compound & space group & system & theory & remark & ω$_{max}$(Γ) [1/cm] \\
\hline
NiSi2 & Fm-3m & +2% uniaxial strain along [110] & GFN1-xTB (tight binding) & without LO-TO splitting & 226 \\
hcp Co & P6$_3$/mmc & +2% uniaxial strain along [1-100] & EAM (force field) & without LO-TO splitting & 361 \\
SrAu$_2$ZnSn & I-4m2 & - & DFT (PBEsol) & without LO-TO splitting & 155 \\
BaPtNiAs$_2$ & I-4m2 & - & DFT (PBEsol) & without LO-TO splitting & 228 \\